## diamond cubic Si (space group Fd-3m), Sn on Si's site next to interstitial Si, charge +1, spin 1/2, about Cs symmetry, nucleus: Si with 3 Si at 2.33 to 2.34 Å and 1 Sn at 2.53 Å, 4.7 Å from the atom with the most spin
DD-PBE0 on HSE06 geometries results
remark: this charge is never the stable one; the isotropic part lacks core polarization
²⁹Si isotropic hf coupling (A$_{xx}$ + A$_{yy}$ + A$_{zz}$)/3: -33.3 MHz
axial spin-dipolar term b of the ²⁹Si A-tensor (A∥ = a$_{iso}$ + 2b): -1.64 MHz